Calculated properties

Crystal, Case, Method, Remark, Result
adsorbed OH on a bare α-Al2O3 (0001) surface, "not dissociated, surface concentration 0.73E14 cm-2", r2SCAN+rVV10, -, shortest bond length between an O atom of the adsorbate and an Al atom of the surface 1.73 Å; largest Δr(O–H) upon adsorption -0.015 Å
COOH* on Al-terminated θ-CuAl2(001), -, rev-vdW-DF2, -, closest O(ads)–Al(surf) contact 1.90 Å; closest C(ads)–Al(surf) contact 2.04 Å; largest O-C bond length inside the adsorbate 1.33 Å; O–H bond distance in the adsorbate 0.99 Å
atomic O adsorbed on Al-terminated RuAl(100) precovered with 20.5 O per nm², in-plane cell area 1.07 nm², rev-vdW-DF2, the surface itself rearranges; an adsorbed state may be short-lived; the layer has a lower arrangement that the search missed; may include a further rebuilding of the surface, closest O(ads)–Al(surf) contact 1.87 Å; closest O(ads)–Ru(surf) contact 2.07 Å
EtCOOH adsorbed on bare NiAl(110), "not dissociated, surface concentration 1.08E14 cm-2", rev-vdW-DF2, -, shortest bond length between an O atom of the adsorbate and an Al atom of the surface 1.94 Å
Al/Ir-terminated IrAl(110) with adsorbed CO2, -, rev-vdW-DF2, -, closest O(ads)–Al(surf) contact 1.88 Å; closest C(ads)–Ir(surf) contact 2.04 Å; closest C(ads)–Al(surf) contact 2.35 Å; O–C bond distance in the adsorbate 1.30 Å